Calculated properties

C-type yttrium(III) oxide, substitutional copper on the yttrium site, 6-fold O-coordinated Y site, mean distance 2.28 Å, total magnetic moment 1 μB for q = -1 and 0 μB for q = -2 by r2SCAN meta-GGA (remark: it has rearranged away from the named sites; this method missed its lab check) → (-/2-) CTL above the VBM 2.68 eV, (-/2-) CTL below the CBM 1.99 eV
Ni on Mo's site beside a vacancy of S in free-standing monolayer 2H-MoS2 by dielectric-dependent range-separated hybrid r2SCAN (remark: such values missed their lab check) → (+/0) CTL above the VBM 0.67 eV, (+/0) CTL below the CBM 2.08 eV, ε(+1/0) vs. vacuum -5.99 eV, (0/-) CTL above the VBM 1.89 eV, (0/-) CTL below the CBM 0.86 eV, ε(0/-1) vs. vacuum -4.77 eV
α-quartz SiO2 (P3221), Mg on Si's site next to interstitial Li, net spin 1 μB at charge +2 and 2 μB at charge +1, in a metastable form at charge +1 by HISS (remark: it has rearranged away from the named sites; the same atoms are lower as another defect; this method missed its lab check) → (2+/+) CTL above the VBM 1.44 eV, (2+/+) CTL below the CBM 7.54 eV
GaP (gallium monophosphide), substitutional silver on the gallium site, global-minimum configuration found for each charge state by HSE06 hybrid DFT (remark: the spin is unsure; not checked against measurements) → (0/-) CTL above the VBM 0.44 eV, d(E$_{T}$ − E$_{V}$)/dp, 0/-1 level -1 meV/GPa, pressure coefficient of E$_{C}$ − ε(0/-1) -19 meV/GPa
galena (PbS) (Fm-3m), Ru on Pb's site by r2SCAN+rVV10 with HSE06 band edges (remark: spin-orbit coupling matters here, and is left out; less sure for a partly filled d or f shell; a charge may not be stable; this method missed its lab check) → (3+/2+) CTL above the VBM 0.03 eV, (3+/2+) CTL below the CBM 0.78 eV, (2+/+) CTL above the VBM 0.22 eV, (2+/+) CTL below the CBM 0.58 eV
Ru atom inserted into amorphous Ge$_{2}$As$_{3}$Se$_{5}$, energetically preferred site of each cell, arithmetic mean over cells by HSE06 on r2SCAN geometries (remark: not checked against measurements; a learned potential made the glass; the guest binds to a flaw of the glass in some cells; charge or spin leaves the guest in some cells; a charge between them is left out, as it didn't stay on the guest; inside a band) → (4+/2+) CTL above the VBM -0.26 eV
β-Ga2O3 (C2/m), Fe on Ga's site next to Mg on Ga's site, in its lowest form at each charge by HSE06 hybrid DFT (remark: not checked against measurements) → (+/0) CTL above the VBM 0.64 eV, d(E$_{T}$ − E$_{V}$)/dp, +1/0 level 17 meV/GPa, pressure coefficient of E$_{C}$ − ε(+1/0) 29 meV/GPa
AlN (aluminium nitride), aluminum on the nitrogen site, total spin moment of 1 μB in the -1 charge state and 0 μB in the -2 charge state by HISS (remark: this method missed its lab check) → (-/2-) CTL above the VBM 5.25 eV, (-/2-) CTL below the CBM 1.37 eV
c-boron nitride, oxygen–sulfur defect pair (O$_{\mathrm{N}}$–S$_{\mathrm{N}}$), global-minimum configuration found for each charge state by DD-r2SCAN (remark: the pair may not be bound; not checked against measurements) → (2+/0) CTL above the VBM 4.85 eV, d(E$_{T}$ − E$_{V}$)/dp, +2/0 level 9 meV/GPa, pressure coefficient of E$_{C}$ − ε(+2/0) -5 meV/GPa
Si (elemental silicon), bismuth–carbon defect pair (Bi$_{\mathrm{Si}}$–C$_{\mathrm{Si}}$), total spin moment of 1 μB in the 0 charge state and 0 μB in the -1 charge state by HSE06 hybrid DFT → (0/-) CTL above the VBM 1.02 eV, (0/-) CTL below the CBM 0.12 eV
single W impurity atom in a borosilicate glass of composition four B to 15 Si, energetically preferred site of each cell, arithmetic mean over cells by r2SCAN+rVV10 on r2SCAN geometries (remark: not checked against measurements; the glass is a bond-switching model) → (3+/2+) CTL above the VBM 0.36 eV, (2+/+) CTL above the VBM 1.61 eV, (+/0) CTL above the VBM 2.68 eV
In3AlAs4 (P-43m), Pd on Al's site, an ordered alloy by G₀W₀@r2SCAN + r2SCAN+rVV10 relaxation energies (remark: spin-orbit coupling matters here, and is left out; less sure for a partly filled d or f shell; not converged with the cell's size; not checked against measurements) → (+/0) CTL above the VBM 0.33 eV